[RPBE//rev-vdW-DF2] adlayer of iPr-amd on Co(0001), 1.33 nm² cell, iPr-amd: N,N'-diisopropylacetamidinate (remark: not checked against measurements): mean formation energy per adsorbate (0.8 per nm², against CH4(g), NH3(g) and H2(g)) = 9.09 eV, mean formation energy per adsorbate (1.5 per nm², against CH4(g), NH3(g) and H2(g)) = 9.55 eV, mean formation energy per adsorbate (2.3 per nm², against CH4(g), NH3(g) and H2(g)) = 10.94 eV
[r2SCAN with spin–orbit coupling + a Boltzmann size-effect model] Pt7Cu (space group Fm-3m), averaged over orientations, single crystal with fully diffuse surfaces (remark: not checked against measurements; its bulk resistivity comes from a calculation that missed its lab check): thin-film resistivity at 295 K (5 nm thick) = 19.7 μΩ cm, thin-film resistivity at 295 K (10 nm thick) = 16.5 μΩ cm, thin-film resistivity at 295 K (20 nm thick) = 14.9 μΩ cm, thin-film resistivity at 295 K (50 nm thick) = 14.0 μΩ cm
[r2SCAN-D4//ωB97X-D3(BJ)] reaction AlCl3(g) + SiHCl3(g) → Al(SiCl3)Cl2(g) + HCl(g) (remark: not checked against measurements): reaction enthalpy at 298 K = 147.1 kJ/mol
[r²SCAN] wurtzite-structure Al0.75Sc0.25N containing 8.33 at.% magnesium and 8.33 at.% titanium relative to total cations, stress-free, one quasi-random Al28Sc12Ti4Mg4N48 cell, single domain (remark: the same calculation in r2SCAN+rVV10 missed its lab check): piezoelectric constant d33 = 22.0 pm/V, piezoelectric constant d31 = -7.8 pm/V, piezoelectric constant d15 = -2.1 pm/V, piezoelectric constant d33,f of a clamped film (along c) = 12.11 pm/V
[transition-state theory on r2SCAN+rVV10] model of the native oxide film on cobalt, wurtzite CoO(0001) with bridging OH at a surface density of 5.7 nm⁻², reaction [C2H3O2]* + Ru(tmm)(CO)3 → [C2H3O2]Ru(tmm)(CO)2* + CO (Ru(tmm)(CO)3 = tricarbonyl(trimethylenemethane)ruthenium) at a full inhibitor layer of acetic acid (bound by AcOH + OH* → C2H3O2* + H2O; 5.7 per nm²), less one molecule per cell,, 1.40 nm² cell, gas at 10 Pa (remark: not checked against measurements; an unconfirmed saddle; with estimated vibrations): log10 of the net rate per site in s⁻¹, ignoring competing reactions (150 °C) = -27.4, log10 of the net rate per site in s⁻¹, ignoring competing reactions (250 °C) = -22.4, log10 of the net rate per site in s⁻¹, ignoring competing reactions (350 °C) = -19.0
[PBE0-D3(BJ)//ωB97X-D3(BJ)] the gas-phase dissociation Si(CF3)Cl2 → Si(CF3)Cl + Cl (remark: not checked against measurements): bond dissociation energy at 0 K = 3.41 eV
[HSE06-D3(BJ)//r2SCAN+rVV10] otherwise adsorbate-free Si(001)-(2×1) capped by one monolayer of Ge, reaction SiHCl2* → SiHCl* + Cl* (decomposition of an adsorbed fragment; the group's Cl moves to a surface Ge atom that is three or more bonds from its site, and its Si atom bonds to a surface Ge atom that is two bonds from its site) at the two atoms of one dimer (Ge-SiHCl2 and Ge-H), 2.36 nm² cell (remark: not checked against measurements; a state with two lone dangling bonds may have a lower, spin-polarized form): reaction energy = 0.32 eV
[rev-vdW-DF2] CH3C_ads on ruthenium (0001): shortest bond from adsorbate C to surface Ru = 2.02 Å, C-C bond length within the adsorbate = 1.50 Å, C-H bond length within the adsorbate = 1.10 Å
[r²SCAN] As substituting for Si at the Σ3 (111)[1-10] symmetric tilt grain boundary in fluorite NiSi2, most stable site, one solute atom per 0.88 nm²: shortest As-Si distance from the solute = 2.41 Å, shortest As-Ni distance from the solute = 2.41 Å, Bader charge of the As solute = -0.34 e, Voronoi volume of the As solute = 19.3 Å³
[r2SCAN + Boltzmann transport] CsCl-type NiAl(110) with one Ru adatom per surface cell, 93 Å² surface cell (remark: this method missed its lab check on pure metals; a lower electronic state was found but not used): diffuseness 1 - p of electron scattering (share of drift momentum lost, 0 if specular) = 0.658, added resistivity times thickness per surface of a thick film (averaged over current directions) = 9.12 μΩ cm nm, added resistivity times thickness per surface of a thick film (current along [001]) = 5.69 μΩ cm nm, added resistivity times thickness per surface of a thick film (current along [1-10]) = 12.57 μΩ cm nm, diffuse-scattering cross-section per defect = 42.1 Å², rise in resistivity times thickness over the clean surface's, scaled to one defect per nm² = 5.83 μΩ cm nm
[HSE06 on r2SCAN geometries] amorphous mixed oxide of indium, gallium and zinc in the atomic proportions 1:3:2, O atom (bonded to 3 Ga; 2.84 Å from the defect) at an O vacancy holding one H (charge +1; as H on metal; the missing O was bonded to 1 In, 1 Ga and 2 Zn; nearest metals Ga at 1.7 Å, Zn at 2.1 Å, Zn at 2.3 Å, In at 2.8 Å and Ga at 3.5 Å) (remark: such values missed their lab check; a learned potential made the glass): quadrupole coupling C_Q of ¹⁷O = 6.39 MHz
[rev-vdW-DF2] reaction Ni(acac)2* → Ni(acac)* + acac* on Ni/Si-terminated NiSi(111) precovered with 1.3 acac per nm², 1.54 nm² cell, acac: acetylacetonate (remark: this method missed its lab check on clean surfaces' barriers; the saddle has no imaginary mode on a rigid slab; DFT didn't follow the whole path): activation barrier from the adsorbed reactant = 0.21 eV, energy of the transition state relative to the gas-phase reactant = -1.55 eV
[RPBE//rev-vdW-DF2] CH2CCH(a) → CHCCH(a) + H(a) on the Si-terminated (10-12) face of TaSi2 (remark: not checked against measurements; the surface itself rearranges): reaction energy (each species adsorbed separately) = -0.05 eV
[r2SCAN ΔSCF on r2SCAN+rVV10 geometries] α-cristobalite SiO2(101) with 4.9 single silanols per nm², Al atom (bonded to 3 Br, and to O of the surface) of intact adsorbed AlBr3, coverage 0.61 per nm² (remark: its lab check passed, but had no case like this; its calibration, in a metal, may not carry over): core-level Al 2p3/2 binding energy (from the vacuum level of the adsorbate-free surface, calibrated to one measured line) = 80.94 eV
[PBEsol] Si(001)-(2×1):H surface (termination intact outside the sites involved), band of the symmetric B-H stretch of BH2 bonded to two Si (one mode per cell) at the reacting site after the step B2H6(g) → BH3* + BH3(g) (at the two atoms of one dimer (bare Si and bare Si)), 2.4 nm² cell (remark: not checked against measurements; the product may have lower forms): infrared intensity (per cell, field normal to the surface) = 14 km/mol
[r2SCAN-D4//ωB97X-D3(BJ)] gas-phase reaction MoOCl4 + Si(OH)2(OSiH3)2 → MoO(OSi(OH)(OSiH3)2)Cl3 + HCl, second reactant: a molecular model of a geminal silanol; surface modeled: silica (remark: not checked against measurements; the new group bends back onto the metal, which a surface may not allow): reaction enthalpy at 298 K = -29.8 kJ/mol